Computed values

K2RuO2F4 (C2/m, no. 12), N(O), 1/8 substitution by LDA (remark: doubtful) -> calculated largest Eg near the Fermi energy 0.677 eV
MgHgSe2 (P21/m), neutral Hg interstitial, 32-atom cell by HSE06 -> calculated largest Eg near the Fermi energy 0.799 eV, calculated HOMO-LUMO energy gap ΔEHL 0.799 eV
MgCd2Zn3S6 (Cm, no. 8), Li(Zn) (site 1 of 3), 1/9 substitution by r²SCAN+D3(BJ) -> calculated largest Eg near the Fermi energy 2.526 eV, calculated HOMO-LUMO energy gap ΔEHL 0.000 eV
α-Y2Si2O7 (P-1, no. 2), neutral V(O) (site 10 of 14), 44 atoms per supercell by PBE0 -> calculated largest Eg near the Fermi energy 5.532 eV, calculated HOMO-LUMO energy gap ΔEHL 5.532 eV
Ta2O5 (Cmmm, no. 65), Ru(Ta), 1/8 substitution by r²SCANh -> calculated largest Eg near the Fermi energy 1.847 eV, calculated HOMO-LUMO energy gap ΔEHL 1.847 eV, total spin magnetic moment of the cell 3 μB; vs measured: undoped Ta2O5 (phase not stated): band gap 4.0 eV (approximate)
ordered HfSnS2.5Se1.5 (P3m1, no. 156), Al(Sn) (next to 3 S and 3 Se), 1/6 substitution by vdW-DF-C09 -> calculated largest Eg near the Fermi energy 0.403 eV, calculated HOMO-LUMO energy gap ΔEHL 0.000 eV
stannite Cu2ZnGeSe4 (I-42m, no. 121) by PBE0 (remark: doubtful) -> calculated largest Eg near the Fermi energy 1.473 eV; vs measured: Cu2ZnGeSe4 (phase not stated): band gap 1.63 eV (direct)
GaAl6Sb7 (R3m, no. 160), neutral V(Sb) (site 2 of 7), 42 atoms per supercell by HISS (remark: doubtful) -> calculated largest Eg near the Fermi energy 0.303 eV, total spin magnetic moment of the cell 0.500 μB, maximum spin magnetic moment on a single atom 0.078 μB
BeAg2SiSe4 (I-4), Mn substituting for Ag (site 1 of 2), 10% Mn by HSE06 (remark: doubtful: the moment doesn't fit the electron count, so bands are partly filled on this k-mesh) -> calculated largest Eg near the Fermi energy 2.366 eV, calculated HOMO-LUMO energy gap ΔEHL 0.000 eV, total spin magnetic moment of the cell 4.25 μB, maximum spin magnetic moment on a single atom 4.232 μB
Pb7SnSe3Te5 (P1, no. 1), Na(Pb) (site 2 of 7), 1/14 substitution by HSE06 -> calculated largest Eg near the Fermi energy 0.612 eV, calculated HOMO-LUMO energy gap ΔEHL 0.000 eV
CaF2 (Pnma, no. 62), Zn(Ca), 1/8 substitution by GW (G0W0 from r²SCAN) -> calculated largest Eg near the Fermi energy 10.19 eV, calculated HOMO-LUMO energy gap ΔEHL 10.19 eV; vs measured: undoped CaF2 (fluorite, Fm-3m): band gap 12.11 eV (298 K)
ordered CdS0.5Se0.5 (R3m, no. 160) by LC-ωPBE -> calculated largest Eg near the Fermi energy 6.214 eV, calculated HOMO-LUMO energy gap ΔEHL 6.214 eV